monoclinic ordered WSSe0.5Te0.5 [Cm], two-dimensional structure, layer count 1
functional: HSE06+D3
theoretical electronic band gap: 2.0 eV